First-principles data

Formula & Space group & Case & Functional & Remark & Result \\
\hline
AlAu₄Mg₃ & P4/mmm & - & DFT (PBEsol) & - & volume 16.9 A^3/atom \\
Ta₂ZrSiC₂ & P6₃mc & - & MACE-MPA-0 (machine-learned potential) & - & bulk modulus K 233 GPa \\
VCu4 & C2/m & - & HISS & not the ground state & volume 12.9 A^3/atom \\
delafossite CuAlO2 & R-3m & -2% uniaxial strain along [0001] & PBEsol+DMFT & - & largest persistent d-electron local moment in the paramagnet 0.002 Bohr magnetons; largest instantaneous d-electron local moment 0.374 Bohr magnetons \\